Calculated properties

reaction Ni(CH2CHCH2)(Cp)* → Ni(cyclo[CCHCHCHCH])(CH2CHCH2)* + H* on Si-terminated NiSi2(111) precovered with 5.2 CH3 per nm², surface cell area 1.15 nm² by r²SCAN+rVV10//rev-vdW-DF2 (remark: the same calculation in rev-vdW-DF2 missed its lab check on clean surfaces' barriers; only an estimate, as no saddle converged) -> E_TS − E_IS, with the adsorbed reactant as initial state 0.91 eV, E_TS − E(gas-phase reactant) -0.01 eV, ΔE_TS relative to the clean surface (gas-phase reference for both) 0.83 eV
Ge [Fd-3m], ordered alloy with Bi on 1 of 16 Ge sites, neutral Ge15Bi cell of symmetry F-43m, in tension along [111], other stresses relaxed by RPBE -> σ_true (tension, ε = 20%) 7.07 GPa
wurtzite aluminium nitride [P6₃mc, hexagonal], Os_Al, charge +2, spin 1/2, about Cs symmetry, nucleus: Al with 4 N at 1.86 to 1.95 Å, 3.24 Å from the atom with the most spin, mean of 2 alike by r²SCAN on HSE06 geometries (remark: the isotropic part lacks core polarization) -> isotropic component of the aluminum-27 hyperfine interaction 9.90 MHz, ²⁷Al anisotropic hyperfine constant b (A∥ = a + 2b) 1.34 MHz
hydrogenated amorphous SiC with 42 atomic percent hydrogen (simulated as Si₄₀C₄₄H₆₀), reaction Si-C + HBr → Si-Br + H-C of one molecule with one Si-C bond, typical site, 1.92 Å Si–C bond between the attacked Si (bonded to 4 C) and the leaving C (bonded to 2 H and 2 Si, at 103°, 109° and 120° to the bond), product side by r²SCAN+rVV10 (remark: the glass is a bond-switching model) -> distance of the departing carbon atom from the attacked silicon atom 3.61 angstrom, internuclear distance r between the attacked silicon and the bromine of the attacking molecule 2.33 angstrom, interatomic distance between the reacting molecule's Br and the migrating H 2.60 angstrom, distance between the leaving C and the transferred H 1.08 angstrom
rearranged amorphous SiO₂ with free OH groups after adsorption of 0.7 HF/nm², reaction HF(g) → HF(surface, split or whole), 1.45 nm² surface cell by rev-vdW-DF2//r²SCAN+rVV10 (remark: not checked against measurements; a rebuilt layer, which a real surface needn't reach; its edge-sharing tetrahedra may be unusually reactive; one patch of a glass that a learned potential made) -> mean differential reaction energy over the range from zero to this coverage -2.37 eV
La-doped rutile TiO₂ with 1 La replacing Ti and 1 interstitial Li per 8 formula units, most stable configuration found, cell and ions fully relaxed, P1 symmetry, ideal rutile axes (a ≤ b) by r²SCAN+rVV10 (remark: this method missed its lab check; the rutile cell is partly reconstructed; the cell is polar, so this may be a frozen ferroelectric's response; undoped rutile TiO2 comes out much too soft) -> soft-mode fraction of the ionic dielectric constant along b 0.15
a-InGaZnO (In:Ga:Zn = 2:3:1), O atom (bonded to 1 In and 2 Ga; 2.81 Å from the defect) at an O vacancy holding two H (charge +2; as one H on metal and a hydroxyl; the missing O was bonded to 2 In and 1 Ga; nearest metals Ga at 1.8 Å, In at 2.1 Å, In at 2.5 Å, Ga at 2.9 Å and Zn at 3.1 Å) by DFT (r2SCAN) (remark: such values missed their lab check; a learned potential made the glass) -> electric quadrupole coupling constant C_Q of the O-17 nucleus 5.73 MHz, asymmetry η_Q of the quadrupole coupling tensor 0.11
c-elemental silicon, Au_Si-Naᵢ associate, charge +1, spin 1/2, about Cs symmetry, nucleus: Si with 4 Si at 2.35 to 2.44 Å and 1 Na at 2.79 Å, 4.55 Å from the atom with the most spin, mean of 2 alike by DD-PBE0 on HSE06 geometries (remark: the ground state is unsure) -> N↑ − N↓ in the atom's Voronoi cell 0.019 electrons
the reaction Rh(cod)(Cp)* → Rh(cyclo[CCHCHCHCH])(cod)* + H* on Rh(111) precovered with 7.6 O per nm², 1.57 nm² cell, cod: 1,5-cyclooctadiene by r²SCAN+rVV10//rev-vdW-DF2 (remark: the same calculation in rev-vdW-DF2 missed its lab check on clean surfaces' barriers; the layer rearranges into a higher form than its reference, and a lower one may exist; the layer has a lower arrangement that the search missed; the search may have missed a lower arrangement of the layer; the slab's lower magnetic state isn't used) -> E_TS − E_IS, with the adsorbed reactant as initial state 0.56 eV
rhombohedral perovskite lanthanum aluminum oxide, Ca_La-Hᵢ associate, net charge 0 e by DFT (r2SCAN) -> net Bader charge of one oxygen atom located 2.8 Å from the centre of the defect -1.57 e, net Bader charge of one aluminum atom located 2.8 Å from the centre of the defect 2.52 e, net Bader charge of one oxygen atom located 2.9 Å from the centre of the defect -1.56 e, 2-atom average of the O net atomic charge (Bader) at 3.0 Å from the defect center -1.57 e, net Bader charge of one oxygen atom located 3.2 Å from the centre of the defect -1.56 e, net Bader charge of one lanthanum atom located 3.2 Å from the centre of the defect 2.14 e
β-Si₃N₄(0001), surface coverage 6.0 NH₂ nm⁻² and 6.0 NH nm⁻², reaction N-H* + HfBr4 → N-HfBr3* + HBr (first ligand exchange), 1.50 nm² surface cell by HSE06-D3(BJ)//r²SCAN+rVV10 (remark: r2SCAN+rVV10 missed its lab check on barriers; a lower path may exist) -> E_a from the adsorbed state 0.65 eV
polar orthorhombic (Pca21) ZrO2 with Y on 6.25% of the cation sites and W on 3.12% of the cation sites, stress-free, one quasi-random Zr29Y2WO64 cell by DFT (LDA) (remark: not checked against measurements) -> average high-frequency dielectric constant ε_∞ 5.51
tungsten silicide [I4/mmm, tetragonal], interstitial Sb diffusion by RPBE on r²SCAN geometries (remark: not checked against measurements; may not be converged with the cell's size) -> transition-state solution energy of Sb, highest saddle, vs. elemental bulk Sb 11.33 eV
H interstitial adjacent to the In-terminated InAs(001)/HfO₂ interface, 2.1 Å into the InAs from interface 1, the upper cation-terminated (001) face of InAs against HfO2, bonded to 1 As at charge +1, bonded to 1 In at charge -1 by hybrid DFT (HSE06) (remark: one site in one model) -> total spin magnetisation in charge state +1 0.00 μB, d(H–As), shortest bond of the H atom, q = +1 1.516 angstrom, IAO partial charge on H (charge state +1) 0.01 e
molybdenum [Im-3m, cubic], substitutional-interstitial Al-B pair (Al on the Mo site), 108-site cell, d_pair = 2.21 Å, 4 host neighbors in common, CN(B–Mo) = 5 by RPBE on rescaled r²SCAN geometries (remark: not checked against measurements; too high if a lone guest has a lower form; the interaction reaches far, so further shells and periodic images may matter) -> pair binding energy (positive when binding is favorable) -0.317 eV
bare Pt(111), O atom (bonded to H and C; donating an H bond to O) of intact adsorbed acetylacetone (enol), coverage 0.94 per nm² by r²SCAN on r²SCAN+rVV10 geometries -> Bader atomic charge q(O) in the electronic ground state -1.22 e, O Bader charge (core-hole state, incl. hole charge) -0.78 e, increase in the adsorbate's Bader electron population with the core hole (an overestimate of the charge transfer) 0.71
monoclinic ZrO2 [P21/c], Mo on Zr's site, charge +1, spin 1/2, about C1 symmetry, nucleus: Zr with 7 O at 2.05 to 2.27 Å, 3.43 Å from the atom with the most spin by PBEsol on HSE06 geometries (remark: hardly checked against measurements for such a metal; the isotropic part lacks core polarization) -> ⁹¹Zr anisotropic hyperfine coupling constant b (A∥ = a + 2b) -1.53 MHz
SiO₂ on Si(110), Si dangling bond (backed by three Si, a centre of the Pb family) near the interface, 0.9 Å into the Si from interface 1, total charge 0, reaction: Si• + H2S → Si-SH + H by RPBE (remark: one path at one site in one model; the bonds that change differ from those named; the released atom ends up bonded, not free; the products have a lower arrangement; not checked against measurements) -> activation energy for the reverse reaction, E_a,r 0.42 eV
ferroelectric LN [R3c, rhombohedral], Se_O by DFT (r2SCAN) (remark: this charge state isn't settled) -> Bader charge of the Se atom in charge state -1 -0.94 e
one CO2 molecule on free-standing monolayer h-BN with a triangular 16-atom hole (ten B and six N) whose 12 rim atoms are replaced by O, the relaxed defect's two sides differ, and one is called the upper, in its physisorption well on the way in from above by r²SCAN+rVV10 -> calculated occupied–unoccupied gap at the Brillouin-zone centre (112-atom periodic sheet) 5.57 eV
elementary step NH₃(ads) + I(ads) → NH₂(ads) + HI(ads) on the Al-terminated (10-11) surface of Ni₂Al₃ by r²SCAN+rVV10//rev-vdW-DF2 (remark: the same calculation in rev-vdW-DF2 missed its lab check; the path's real top is probably higher; only an estimate, as no saddle converged) -> E_TS − E_IS, with the reactants adsorbed separately as the initial state 2.16 eV
In₃AlAs₄ [P-43m, cubic], Ir_In, ordered alloy, at the chemical-potential limit that minimizes the defect formation energy, μ_Ir = -1.1 eV and μ_In = -0.44 eV referenced to the elements by r²SCAN+rVV10 with HSE06 band edges (remark: not checked against measurements) -> formation energy at the VBM for charge state +2 2.30 eV, formation energy at the VBM for charge state +1 2.53 eV, formation energy at the VBM for charge state 0 3.08 eV, formation energy at the VBM for charge state -1 4.07 eV, formation energy (E_F = E_g/2) 3.05 eV
2H-tungsten(IV) selenide, N_Se-V_Se associate, 2H polytype, at the measured lattice, charge 0, C1 but nearly C3v symmetry, local vibrational mode: the 3rd highest of 3 by DFT (r2SCAN) -> wave number within the harmonic approximation 451 cm⁻¹, harmonic LVM frequency (defect nitrogen as ¹⁵N instead of ¹⁴N) 439 cm⁻¹
otherwise clean InP(111)A-2×2, reaction AsH2C(CH3)3(g) + Cl* → AsHC(CH3)3* + HCl(g) (exchange with a surface group; the molecule's H atom bonds to the surface group's Cl atom, and the rest of the molecule stays on the surface) at a surface In atom, a neighbouring P bears H, 1.80 nm² cell by r²SCAN+rVV10 -> R(H-Cl) in the transition-state geometry, new bond 1.36 angstrom, R(As-H) in the transition-state geometry, bond broken 2.26 angstrom, R(In-Cl) in the transition-state geometry, bond broken 3.38 angstrom, lower bound on the imaginary frequency of the transition state 26 cm⁻¹
amorphous Ga-Zn oxide (Ga:Zn = 1:1), O atom (bonded to 2 Ga and 1 Zn at 1.83 to 2.18 Å), defect-free, quenched sample 4 by HSE06 on r²SCAN geometries (remark: such values missed their lab check; a learned potential made the glass) -> electric quadrupole coupling constant C_Q of the O-17 nucleus -6.01 MHz
the gas-phase protolysis ZrF4 + H2O2 → Zr(OOH)F3 + HF by collision-limit rate theory on ωB97M-V//ωB97X-D3(BJ) (remark: this method missed its lab check on rates; no saddle was found, and the real rate may be far lower) -> log10 of the upper-bound bimolecular rate constant in cm³/(molecule·s) at 100 °C (high-pressure limit) -13.4, log10 of the upper-bound bimolecular rate constant in cm³/(molecule·s) at 200 °C (high-pressure limit) -12.6, log10 of the upper-bound bimolecular rate constant in cm³/(molecule·s) at 300 °C (high-pressure limit) -12.0, log10 of the upper-bound bimolecular rate constant in cm³/(molecule·s) at 400 °C (high-pressure limit) -11.5
adsorbate-free (0001) surface of alpha-phase Al₂O₃, etch step CF3I(g) → CF3 (on 1 O) + I (on 1 Al), with the surface's O-Al and O-Al formed (CF3I breaking its C-I bond), 1.37 nm² surface cell by rev-vdW-DF2//r²SCAN+rVV10 (remark: not checked against measurements) -> E_ads of the reactant (negative if bound) -0.58 eV, reaction energy from separated reactants to product -1.33 eV
cleavage by H₃PO₄ of the Si–N bond of Si(SiH₃)₃–NHSiH₃, a silicon-rich silicon nitride cluster, in aqueous medium, with 3 extra water molecules treated explicitly, 1 mol L⁻¹ etchant, direct pathway involving no adduct by ωB97M-V/C-PCM//B3LYP-D4 (remark: this method missed its lab check; rough, as its top isn't a saddle; ωB97M-V's Si-N barriers are far below those from measured etch rates) -> activation free energy at 25 °C (largest rise from the reactants or any earlier minimum) 74.4 kJ mol⁻¹, log10 of the pseudo-first-order Eyring rate constant per bond in s⁻¹ at 25 °C and 1 mol/L etchant -0.2
hafnium zirconate [Pc, monoclinic], Sc_Hf-Hᵢ associate, spin state with total moment 1 μB for defect charge +1 and 0 μB for defect charge 0, metastable form of the defect at charge +1 by HISS -> ΔQ in the one-dimensional configuration coordinate diagram (+1/0) 2.82 amu^½ Å, maximum atomic displacement between charge states +1 and 0 0.19 angstrom
fcc Cu Σ9 (114)[1-10] symmetric tilt GB, tension ⊥ GB, T = 0 K, fixed lateral cell, 54-site bicrystal, min. width 2.5 Å, GB–GB distance 12 Å, E_cut 450 eV, ε vs. clean bicrystal length, tension > 0 by DFT (r2SCAN) (remark: a lower structure of the boundary may exist; the cell's two boundaries interact) -> stress along the loading direction at 0% strain 0.7 GPa, stress along the loading direction at 3% strain 5.9 GPa, stress along the loading direction at 6% strain 9.7 GPa, stress along the loading direction at 9% strain 12.3 GPa, stress along the loading direction at 12% strain 14.5 GPa, stress along the loading direction at 15% strain 15.6 GPa
the reaction AlH(acac)* → AlH* + acac* on Al/Cu-terminated η2-CuAl(001) (axes b < c < a), acac: acetylacetonate by harmonic transition-state theory on rev-vdW-DF2 (remark: this method missed its lab check on barriers; a much lower path may exist; DFT didn't follow the whole path) -> decadic logarithm of the forward rate coefficient in s⁻¹ at 200 °C -2.0, decadic logarithm of the forward rate coefficient in s⁻¹ at 300 °C 1.0, decadic logarithm of the forward rate coefficient in s⁻¹ at 400 °C 3.1, log10 of the reverse rate constant in s⁻¹ at 300 °C, per site at unit coverages 6.7
the aqueous cleavage of the Si-Si bond of SiF3-Si(GeH3)3 (a cluster model of SiGe) by OH⁻, 3 further explicit waters, etchant at 1 mol/L, an alternative to the lowest path found, associative path by r²SCAN-D4/SMD//B3LYP-D4 (remark: this method missed its lab check) -> activation free energy at 25 °C (largest rise from the reactants or any earlier minimum) 43.8 kJ mol⁻¹